First-principles data

Q: What does transition-state theory on HSE06-D3(BJ)//r²SCAN+rVV10 give for the reaction O-H* + AlEt3 → O-AlEt2* + C2H6 (AlEt3 = triethylaluminium) on amorphous SiO2 with 4.1 OH per nm² (1.45 nm² cell, gas at 10 Pa) (remark: r2SCAN+rVV10 missed its lab check on sticking probabilities; one patch of a glass that a learned potential made; the slab has a lower form)?
A: The log10 of net reaction events per site per second at 150 °C, disregarding competing reactions is 4.4, the log10 of net reaction events per site per second at 250 °C, disregarding competing reactions is 4.3, the log10 of net reaction events per site per second at 350 °C, disregarding competing reactions is 4.3 and the log10 of net reaction events per site per second at 450 °C, disregarding competing reactions is 4.1.

Q: What does transition-state theory on r²SCAN+rVV10 give for the reaction [C2H5S]* + HfCl4 → Cl* + [C2H5S]HfCl3 at a full inhibitor layer of ethanethiol (bound by EtSH → C2H5S* + ½ H2; 6.1 per nm²) on bare Cu(111) (1.48 nm² cell, gas at 10 Pa) (remark: not checked against measurements; a lower path may exist; from a constrained structure, not a true saddle; the separated products may be too high; the top may be a constrained point on the way into the layer; with estimated vibrations)?
A: The log10 of net reaction events per site per second at 150 °C, disregarding competing reactions is -9.7, the log10 of net reaction events per site per second at 250 °C, disregarding competing reactions is -7.9 and the log10 of net reaction events per site per second at 350 °C, disregarding competing reactions is -6.6.

Q: What does transition-state theory on rev-vdW-DF2//r²SCAN+rVV10 give for the reaction Mo(PhEt)2 → C16H19Mo* + H* (by C-H scission, on the surface's metal atoms; Mo(PhEt)2 = bis(ethylbenzene)molybdenum) on bare TiN(100) (1.16 nm² cell, gas at 10 Pa) (remark: this method missed its lab check on sticking probabilities; a structure isn't fully relaxed; assumes that the H is carried off; crowded by its periodic images)?
A: The log10 of net reaction events per site per second at 150 °C, disregarding competing reactions is -2.9, the log10 of net reaction events per site per second at 250 °C, disregarding competing reactions is -2.7, the log10 of net reaction events per site per second at 350 °C, disregarding competing reactions is -2.6 and the log10 of net reaction events per site per second at 450 °C, disregarding competing reactions is -2.4.

Q: What does transition-state theory on HSE06-D3(BJ)//r²SCAN+rVV10 give for the reaction Si-H* + Ru(C6H6)(chd) → Si-Ru(C6H6)(chd·H)* (Ru(C6H6)(chd) = (benzene)(1,3-cyclohexadiene)ruthenium) on Si(100)-(2×1), with one H on each dimer atom (1.18 nm² cell, gas at 10 Pa) (remark: r2SCAN+rVV10 missed its lab check on sticking probabilities; a lower path may exist; the product can fall back, so it assumes a further step that takes 1 s; with estimated vibrations)?
A: The log10 of net reaction events per site per second at 150 °C, disregarding competing reactions is -9.2, the log10 of net reaction events per site per second at 250 °C, disregarding competing reactions is -8.6, the log10 of net reaction events per site per second at 350 °C, disregarding competing reactions is -9.6 and the log10 of net reaction events per site per second at 450 °C, disregarding competing reactions is -10.4.